Simulation summary

We ran HSE06 on Sb₂InSn (P4/mmm) (-3% (001) biaxial strain) (remark: doubtful) and found that its strain energy E_s is 29.18 meV/atom.
When TaPt₆Pb (Amm2) (-1% (100) biaxial strain) is calculated with PET-MAD-S 1.6 (machine-learned potential), the volume is 16 Å³/atom.
When YSc₂Hf₃N₆ (C2/m) (+3% equibiaxial strain in (010), other strain components zero) is calculated with PBEsol, the near-Fermi-level density of states (DOS, window half-width ≈ 0.4 eV) is 0.252 states/eV per atom, the strain energy E_s is 35.41 meV/atom and the average in-plane stress (σ_xx + σ_yy)/2 (tensile > 0) is 15.28 GPa.
We ran PBEsol on Ti4CoAu (P4/mmm) and found that its near-Fermi-level density of states (DOS, window half-width ≈ 0.2 eV) is 0.644 states/eV per atom, its spin polarisation near the Fermi level is -2.59 % and its largest local magnetic moment (spin contribution) is 0.472 Bohr magnetons.